First-principles data

Formula; Space group; System; Functional; Result; lab value
YAsF6; R3, rhombohedral; spin-paired calculation; r²SCAN+rVV10; "volumetric mass density 3.78 g/cm^3; atomisation energy per atom 4.77 eV atom⁻¹"; -
AgCo2InTe6; P21, monoclinic; -; r²SCAN+rVV10; "volumetric mass density 6.82 g/cm^3; energy relative to competing phases 33 meV atom⁻¹; atomisation energy per atom 3.29 eV atom⁻¹; density of states at the Fermi level 0.17 per eV per atom"; -
Cu2VS2; P63/mmc, hexagonal; -; r²SCAN+rVV10; "volumetric mass density 5.77 g/cm^3; energy relative to competing phases 294 meV atom⁻¹; atomisation energy per atom 4.32 eV atom⁻¹; density of states at the Fermi level 0.23 per eV per atom"; -
BiGaSe2; R-3m; -; r²SCAN+D4; "volumetric mass density 7.01 g/cm^3; energy relative to competing phases 211 meV atom⁻¹; density of states at the Fermi level 0.01 per eV per atom"; -
FeV2S4; C2/m, monoclinic; -; r²SCAN; "volumetric mass density 4.08 g/cm^3; energy relative to competing phases 27 meV atom⁻¹; atomisation energy per atom 4.70 eV atom⁻¹; density of states at the Fermi level 0.11 per eV per atom"; -
K2LiSb3O9; P-3, trigonal; -; r²SCAN; "volumetric mass density 4.54 g/cm^3; energy relative to competing phases 75 meV atom⁻¹; atomisation energy per atom 4.14 eV atom⁻¹"; -
Al2WN4; I-42d; -; r²SCAN; "volumetric mass density 5.86 g/cm^3; energy relative to competing phases 107 meV atom⁻¹; atomisation energy per atom 5.93 eV atom⁻¹"; -
MnFe3; Fm-3m, cubic; -; r²SCAN; "volumetric mass density 7.37 g/cm^3; energy relative to competing phases 119 meV atom⁻¹; atomisation energy per atom 4.19 eV atom⁻¹; density of states at the Fermi level 0.85 per eV per atom"; -
Ge2S3F2; C2221, orthorhombic; -; r²SCAN+rVV10; "volumetric mass density 3.27 g/cm^3; energy relative to competing phases 17 meV atom⁻¹; atomisation energy per atom 3.89 eV atom⁻¹"; -
Mn2FeF6; P42/mnm, tetragonal; -; r²SCAN; "volumetric mass density 4.08 g/cm^3; energy relative to competing phases 2 meV atom⁻¹; atomisation energy per atom 4.54 eV atom⁻¹"; -
CaZr5C3; C2/m, monoclinic; -; r²SCAN; "volumetric mass density 5.36 g/cm^3; energy relative to competing phases 73 meV atom⁻¹; atomisation energy per atom 6.60 eV atom⁻¹; density of states at the Fermi level 0.42 per eV per atom"; -
Mn3Ir; P63/mmc; -; r²SCAN; "volumetric mass density 10.49 g/cm^3; energy relative to competing phases 28 meV atom⁻¹; atomisation energy per atom 4.54 eV atom⁻¹; density of states at the Fermi level 0.51 per eV per atom"; Mn3Ir (L12 (AuCu3 type), Pm-3m): density 11070 kg/m³
Pt48B25N20; P-4, tetragonal; -; r²SCAN; "volumetric mass density 16.03 g/cm^3; energy relative to competing phases 174 meV atom⁻¹; atomisation energy per atom 6.10 eV atom⁻¹; density of states at the Fermi level 0.75 per eV per atom"; -
BaZn3O4; P21, monoclinic; -; r²SCAN; "volumetric mass density 5.87 g/cm^3; energy relative to competing phases 63 meV atom⁻¹; atomisation energy per atom 4.11 eV atom⁻¹"; -
TiTaMn6; P4/mmm, tetragonal; spin-paired calculation; r²SCAN; "volumetric mass density 9.67 g/cm^3; atomisation energy per atom 3.67 eV atom⁻¹; density of states at the Fermi level 1.376 per eV per atom"; -
Cu8NiTa10F60; Im-3m, cubic; -; r²SCAN+U; "volumetric mass density 2.21 g/cm^3; energy relative to competing phases 87 meV atom⁻¹"; -
BiSbCl8; Pnma, orthorhombic; -; r²SCAN; "volumetric mass density 3.16 g/cm^3; energy relative to competing phases 6 meV atom⁻¹; atomisation energy per atom 2.45 eV atom⁻¹"; -
V3Tc3MnRu; R-3m; -; r²SCAN+rVV10; "volumetric mass density 9.34 g/cm^3; atomisation energy per atom 5.96 eV atom⁻¹; density of states at the Fermi level 0.469 per eV per atom"; -
ScV2O6; Cm; -; r²SCAN+U+rVV10; "volumetric mass density 3.49 g/cm^3; energy relative to competing phases 75 meV atom⁻¹"; -
ZnHfO3; R-3, rhombohedral; -; r²SCAN; "volumetric mass density 8.41 g/cm^3; energy relative to competing phases 114 meV atom⁻¹; atomisation energy per atom 6.09 eV atom⁻¹"; -
ordered SmSe0.25S0.75; C2/m, monoclinic; -; r²SCAN; "volumetric mass density 6.88 g/cm^3; density of states at the Fermi level 0.388 per eV per atom"; -
Sr3Cu2ZnSc3F18; P-1; no spin; r²SCAN; "volumetric mass density 4.35 g/cm^3; atomisation energy per atom 5.19 eV atom⁻¹; density of states at the Fermi level 0.021 per eV per atom"; -
stishovite (SiO2); P42/mnm; -; r²SCAN; "volumetric mass density 4.27 g/cm^3; energy relative to competing phases 143 meV atom⁻¹; atomisation energy per atom 6.33 eV atom⁻¹"; density 4.287 g/cm³ (stishovite, calculated from cell), cohesive energy 1809.7 kJ/mol, or 6.252 eV per atom (stishovite, 298 K, enthalpy of atomisation from thermochemical data)
Ca3RuCu2; P63/mcm, hexagonal; -; r²SCAN; "volumetric mass density 3.97 g/cm^3; energy relative to competing phases 125 meV atom⁻¹; atomisation energy per atom 3.34 eV atom⁻¹; density of states at the Fermi level 0.47 per eV per atom"; -
NbGa3B2; Pmm2, orthorhombic; -; r²SCAN; "volumetric mass density 6.15 g/cm^3; energy relative to competing phases 55 meV atom⁻¹; atomisation energy per atom 4.88 eV atom⁻¹; density of states at the Fermi level 0.28 per eV per atom"; -
Sc2GaO4; P-3, trigonal; -; r²SCAN; "volumetric mass density 4.39 g/cm^3; energy relative to competing phases 132 meV atom⁻¹; atomisation energy per atom 6.31 eV atom⁻¹; density of states at the Fermi level 0.05 per eV per atom"; -
SrCuN; P4/mmm, tetragonal; spin-paired calculation; r²SCAN; "volumetric mass density 5.17 g/cm^3; atomisation energy per atom 3.95 eV atom⁻¹; density of states at the Fermi level 0.22 per eV per atom"; -
Ca9La2O9; I4/mmm, tetragonal; -; r²SCAN; "volumetric mass density 4.06 g/cm^3; energy relative to competing phases 57 meV atom⁻¹; atomisation energy per atom 5.45 eV atom⁻¹; density of states at the Fermi level 0.17 per eV per atom"; -
Pd3InAs3; Pc, monoclinic; -; r²SCAN+rVV10; "volumetric mass density 8.80 g/cm^3; energy relative to competing phases 71 meV atom⁻¹; atomisation energy per atom 3.97 eV atom⁻¹; density of states at the Fermi level 0.29 per eV per atom"; -
SrScRhS4; P21/m, monoclinic; spin-paired calculation; r²SCAN; "volumetric mass density 4.31 g/cm^3; atomisation energy per atom 4.98 eV atom⁻¹"; -
orthorhombic FeGaO3; Pna21; -; r²SCAN; "volumetric mass density 5.55 g/cm^3; energy relative to competing phases 17 meV atom⁻¹; atomisation energy per atom 5.08 eV atom⁻¹"; density 5330 kg/m³
ZrNiCu2; Pm; -; r²SCAN; "volumetric mass density 8.34 g/cm^3; energy relative to competing phases 40 meV atom⁻¹; atomisation energy per atom 4.77 eV atom⁻¹; density of states at the Fermi level 0.61 per eV per atom"; -